DFT results

wurtzite Al0.83Sc0.17N with In on 4.17% of the cation sites, stress-free, one quasi-random Al38Sc8In2N48 cell
functional: r2SCAN+rVV10
volume/cation: 22.27 Å³
c/a axial ratio: 1.580
mean u parameter: 0.3856